We ran DD-PBE0 on HSE06 geometries on a nearest-neighbor Cl_O–Ta_Zr pair in monoclinic ZrO2 (#14) (charge -1, spin 1/2, on the O site with 3 Zr at a mean 2.09 Å, about C1 symmetry, nucleus: Zr with 7 O at 2.07 to 2.30 Å, 3.39 Å from the atom with the most spin) (remark: hardly checked against measurements for such a metal; this charge is never the stable one; the isotropic part lacks core polarization) and found that its Zr-91 spin-dipolar hyperfine constant A_dip (A∥ = A_iso + 2A_dip) is 0.60 MHz.